1. single tantalum atom on the (111) face of gold: transition-state theory on PBEsol (remark: the same calculation in r2SCAN+rVV10 missed its lab check on barriers; the adatom is metastable, as it's lower once it enters or rearranges the surface; the prefactor is assumed, and may be tenfold off) rate per path of the adatom exchange mechanism with a surface-layer atom at 25 °C 1.2e+08 s⁻¹, rate per path of the adatom exchange mechanism with a surface-layer atom at 100 °C 1.4e+09 s⁻¹, rate per path of the adatom exchange mechanism with a surface-layer atom at 250 °C 2.3e+10 s⁻¹, rate per path of the adatom exchange mechanism with a surface-layer atom at 400 °C 1.2e+11 s⁻¹
2. single Au atom adsorbed on the Cu(110) surface at a biaxial tensile strain of 1.5%: transition-state theory on RPBE with r2SCAN+rVV10's prefactor (remark: not checked against measurements; the prefactor is assumed, and may be tenfold off) rate per path of the adatom exchange mechanism with a surface-layer atom at 25 °C 1.2e+06 s⁻¹, rate per path of the adatom exchange mechanism with a surface-layer atom at 100 °C 2e+07 s⁻¹, rate per path of the adatom exchange mechanism with a surface-layer atom at 250 °C 4.9e+08 s⁻¹, rate per path of the adatom exchange mechanism with a surface-layer atom at 400 °C 2.9e+09 s⁻¹
3. a single Ni adatom on Al(110): transition-state theory on RPBE with r2SCAN+rVV10's prefactor (remark: the same calculation in r2SCAN+rVV10 missed its lab check on barriers; the adatom is metastable, as it's lower once it enters or rearranges the surface; the prefactor is assumed, and may be tenfold off) rate per path of the adatom exchange mechanism with a surface-layer atom at 25 °C 49000 s⁻¹, rate per path of the adatom exchange mechanism with a surface-layer atom at 100 °C 1.9e+06 s⁻¹, rate per path of the adatom exchange mechanism with a surface-layer atom at 250 °C 1.3e+08 s⁻¹, rate per path of the adatom exchange mechanism with a surface-layer atom at 400 °C 1.3e+09 s⁻¹
4. single zirconium atom on the (211) face of molybdenum: transition-state theory on r2SCAN+rVV10 (remark: this method missed its lab check on barriers; the program warned about an electronic state; the slab's magnetism may be an artefact; the prefactor is assumed, and may be tenfold off) rate per path of the adatom exchange mechanism with a surface-layer atom at 25 °C 6.8e-15 s⁻¹, rate per path of the adatom exchange mechanism with a surface-layer atom at 100 °C 1.5e-09 s⁻¹, rate per path of the adatom exchange mechanism with a surface-layer atom at 250 °C 0.0018 s⁻¹, rate per path of the adatom exchange mechanism with a surface-layer atom at 400 °C 4.2 s⁻¹
5. single silicon atom on the (0001) face of titanium: transition-state theory on RPBE with PBEsol's prefactor (remark: the same calculation in r2SCAN+rVV10 missed its lab check on barriers; the prefactor is assumed, and may be tenfold off) rate per path of the adatom exchange mechanism with a surface-layer atom at 25 °C 0.0013 s⁻¹, rate per path of the adatom exchange mechanism with a surface-layer atom at 100 °C 1.8 s⁻¹, rate per path of the adatom exchange mechanism with a surface-layer atom at 250 °C 7100 s⁻¹, rate per path of the adatom exchange mechanism with a surface-layer atom at 400 °C 700000 s⁻¹